Q: What does RPBE + harmonic transition-state theory on rescaled rev-vdW-DF2 geometries and vibrations give for H diffusing outward at the Ru(101̄0) surface (H loading 10.1 atoms/nm² (7 per cell), one atom—the most weakly bound—moving from its preferred site 2.15–4.3 Å deep to its preferred site ≤ 2.15 Å deep, rest of the layer on the surface, without tunneling) (remark: not checked against measurements; the saddle leads to a state with another adatom moved)?
A: The rate constant at 200 °C expressed as log₁₀(k/s⁻¹) is 4.8, the rate constant at 300 °C expressed as log₁₀(k/s⁻¹) is 6.2 and the rate constant at 400 °C expressed as log₁₀(k/s⁻¹) is 7.2.

Task: estimate the transition-state theory on r²SCAN+rVV10 result for the reaction Si-O + HCl → Si-Cl + H-O of one molecule with one Si-O bond in amorphous Al2SiO5 (at one 1.61 Å bond picked as typical, with the attacked Si bonded to 4 O, and the leaving O to 2 Si at an angle of 144° to the bond) (remark: not checked against measurements; a learned potential made the glass; other bonds change too; the search is unsure in glasses with a metal; includes the molecule's move from another atom, where it may react more easily; rough, as the saddle's unstable mode wasn't resolved; no tunnelling or back reaction).
Answer: log10(k/s⁻¹) at 400 °C, with the molecule already next to the bond -8.5 and log10(k/s⁻¹) at 900 °C, with the molecule already next to the bond 0.6

Q: What does RPBE + harmonic transition-state theory on rescaled rev-vdW-DF2 geometries and vibrations give for outward diffusion of F at the Si-terminated ZrSi2(021) surface (axes c < a < b, the most weakly bound atom of an adsorbed layer of 9.8 F atoms/nm² (6 per cell), with the others left on the surface, from its most stable site up to 2.58 Å deep to that on the surface) (remark: not checked against measurements; metastable, as a structure with a displaced host atom lies lower; a whole plane shifted sideways, so it may depend on the slab's size; a lower minimum on the inner side makes the barrier from there higher; the saddle leads to a state with another adatom moved)?
A: The rate constant at 200 °C expressed as log₁₀(k/s⁻¹) is 1.7, the rate constant at 300 °C expressed as log₁₀(k/s⁻¹) is 3.6 and the rate constant at 400 °C expressed as log₁₀(k/s⁻¹) is 5.0.

Task: estimate the transition-state theory on r²SCAN+rVV10 result for the reaction Si-O + H2 → Si-H + H-O of one molecule with one Si-O bond in a-SiOₓ (x = 1.5, Si₄₄O₆₆ model) (cleavage of one 1.66 Å bond selected for a low-lying TS, attacked Si coordinated to 3 O and 1 Si, departing O to 2 Si, bond angle 121° at that O) (remark: not checked against measurements; the glass is a bond-switching model; may be several orders of magnitude too high; no tunnelling or back reaction).
Answer: log10(k/s⁻¹) at 25 °C, with the molecule already next to the bond -22.9 and log10 of the rate in s⁻¹, normalized per bond, at the equilibrium gas loading for 1 bar and 25 °C -27.1

Task: estimate the r²SCAN+rVV10 + harmonic transition-state theory on rescaled rev-vdW-DF2 geometries and vibrations result for Cl in-diffusion at Si-terminated tetragonal MoSi₂(112) (Cl coverage 1.2 atoms/nm², from the most stable surface site to the most stable subsurface site up to 2.15 Å deep) (remark: not checked against measurements; a lower route may have been missed; rough, as the saddle is mainly a motion of other atoms; the saddle leads to a state with a displaced host atom).
Answer: rate constant at 200 °C expressed as log₁₀(k/s⁻¹) -84.7, rate constant at 300 °C expressed as log₁₀(k/s⁻¹) -67.9 and rate constant at 400 °C expressed as log₁₀(k/s⁻¹) -56.1

Q: What does BEEF-vdW + harmonic transition-state theory on rescaled rev-vdW-DF2 geometries and vibrations give for inward diffusion of H at the stepped Rh(211) surface (the most weakly bound atom of an adsorbed layer of 15.5 H atoms/nm² (11 per cell), with the others left on the surface, from its most stable site up to 2.15 Å deep to that 2.15 to 4.3 Å deep, no tunneling) (remark: not checked against measurements)?
A: The rate constant at 200 °C expressed as log₁₀(k/s⁻¹) is 7.6, the rate constant at 300 °C expressed as log₁₀(k/s⁻¹) is 8.5 and the rate constant at 400 °C expressed as log₁₀(k/s⁻¹) is 9.2.

Q: What does rev-vdW-DF2 + harmonic transition-state theory give for N diffusion into the Sc-terminated ScSi(010) surface (axes c < a < b, weakest-bound atom of a 5.2 N atoms/nm² adlayer (3 per cell), others kept on the surface, from its most stable surface site to its most stable site within 2.15 Å below the surface) (remark: not checked against measurements; a lower route may have been missed)?
A: The rate constant at 200 °C expressed as log₁₀(k/s⁻¹) is 7.3, the rate constant at 300 °C expressed as log₁₀(k/s⁻¹) is 8.2 and the rate constant at 400 °C expressed as log₁₀(k/s⁻¹) is 8.9.

Q: What does RPBE + harmonic transition-state theory on rescaled rev-vdW-DF2 geometries and vibrations give for outward diffusion of F at the Si-terminated PtSi(011) surface (axes b < a < c, the most weakly bound atom of an adsorbed layer of 5.1 F atoms/nm² (4 per cell), with the others left on the surface, from its most stable site up to 2.37 Å deep to that on the surface) (remark: not checked against measurements; the saddle leads to a state with a displaced host atom)?
A: The rate constant at 200 °C expressed as log₁₀(k/s⁻¹) is -0.3, the rate constant at 300 °C expressed as log₁₀(k/s⁻¹) is 2.0 and the rate constant at 400 °C expressed as log₁₀(k/s⁻¹) is 3.6.

Task: estimate the BEEF-vdW + harmonic transition-state theory on rescaled rev-vdW-DF2 geometries and vibrations result for O diffusing outward at the Pt(111) surface (least tightly bound of 5 adsorbed O per cell (10.6 per nm²), returning to its most stable surface site from its most stable site up to 2.15 Å below, with the others kept on the surface) (remark: not checked against measurements; the layer reconstructs the surface, and other reconstructions may be lower).
Answer: rate constant at 200 °C expressed as log₁₀(k/s⁻¹) 4.0, rate constant at 300 °C expressed as log₁₀(k/s⁻¹) 5.6 and rate constant at 400 °C expressed as log₁₀(k/s⁻¹) 6.8

Task: estimate the BEEF-vdW + harmonic transition-state theory on rescaled rev-vdW-DF2 geometries and vibrations result for outward diffusion of F at the W(110) surface (the most weakly bound atom of an adsorbed layer of 10.5 F atoms/nm² (6 per cell), with the others left on the surface, from its most stable site up to 2.15 Å deep to that on the surface) (remark: not checked against measurements; the saddle leads to a state with another adatom moved).
Answer: rate constant at 200 °C expressed as log₁₀(k/s⁻¹) 11.9, rate constant at 300 °C expressed as log₁₀(k/s⁻¹) 12.1 and rate constant at 400 °C expressed as log₁₀(k/s⁻¹) 12.2

Q: What does BEEF-vdW + harmonic transition-state theory on rescaled rev-vdW-DF2 geometries and vibrations give for inward diffusion of O at the Al-terminated RuAl(100) surface (the most weakly bound atom of an adsorbed layer of 5.6 O atoms/nm² (4 per cell), with the others left on the surface, from its most stable site on the surface to that up to 2.15 Å deep) (remark: not checked against measurements; rough, as the saddle is mainly a motion of other atoms; the saddle leads to a state with another adatom moved)?
A: The rate constant at 200 °C expressed as log₁₀(k/s⁻¹) is -21.9, the rate constant at 300 °C expressed as log₁₀(k/s⁻¹) is -15.9 and the rate constant at 400 °C expressed as log₁₀(k/s⁻¹) is -11.7.

Q: What does transition-state theory on r²SCAN+rVV10 give for the reaction B-O + CH3OH → B-OCH3 + H-O of one molecule with one B-O bond in borophosphosilicate glass with three B and two P to 14 Si (modelled as Si28B6P4O75) (at one 1.37 Å bond picked for a low transition state, with the attacked B bonded to 3 O, and the leaving O to 1 B and 1 Si at an angle of 125° to the bond) (remark: not checked against measurements; the glass is a bond-switching model; may be several orders of magnitude too high; no tunnelling or back reaction)?
A: The log10(k/s⁻¹) at 25 °C, with the molecule already next to the bond is -5.1 and the log10 of the rate in s⁻¹, normalized per bond, at the equilibrium gas loading for 1 bar and 25 °C is -5.1.